Simulation summary

α-NaFeO2 (R-3m) / a search for hops corrected in HSE06 (with a learned potential, which alone relaxed some or all structures) / O vacancy migration barrier along the lowest-energy path (HSE06): 1.20 eV
orthorhombic perovskite bismuth indate (No. 33) / HSE06 (on a learned potential's structures, which DFT didn't relax again where its forces were small, with any size correction from that potential's own relaxations, and in HSE06's lattice) (remark: here with no correction for the supercell's size) / O vacancy migration barrier along the lowest-energy path (HSE06): 0.48 eV
magnesium niobate (No. 60) / HSE06 (on a learned potential's structures, which DFT didn't relax again where its forces were small, with any size correction from that potential's own relaxations, and in HSE06's lattice) (remark: here with no correction for the supercell's size) / O vacancy migration barrier along the lowest-energy path (HSE06): 1.06 eV
Al$_2$SnO$_5$ (No. 63) / HSE06 (on a learned potential's structures, which DFT didn't relax again where its forces were small, with any size correction from that potential's own relaxations, and in HSE06's lattice) (remark: here with no correction for the supercell's size) / O vacancy migration barrier along the lowest-energy path (HSE06): 0.35 eV
Ba2CrNbO6 (P63/mmc) / a search for hops corrected in HSE06 (with a learned potential, which alone relaxed some or all structures) (remark: here with no correction for the supercell's size) / O vacancy migration barrier along the lowest-energy path (HSE06): 0.82 eV
monoclinic fergusonite-type holmium niobate / a search for hops corrected in HSE06 (with a learned potential, which alone relaxed some or all structures) (remark: here with no correction for the supercell's size) / O vacancy migration barrier along the lowest-energy path (HSE06): 0.66 eV
Fe$_2$WO$_6$ (No. 60) / HSE06 (on a learned potential's structures, which DFT didn't relax again where its forces were small, with any size correction from that potential's own relaxations, and in HSE06's lattice) (remark: here with no correction for the supercell's size) / O vacancy migration barrier along the lowest-energy path (HSE06): 1.31 eV
Cu$_2$CdO$_4$ (No. 88) / a search for hops corrected in HSE06 (with a learned potential, which alone relaxed some or all structures) / O vacancy migration barrier along the lowest-energy path (HSE06): 1.50 eV
monoclinic CuMnO$_2$ / a search for hops corrected in HSE06 (with a learned potential, which alone relaxed some or all structures) / O vacancy migration barrier along the lowest-energy path (HSE06): 0.78 eV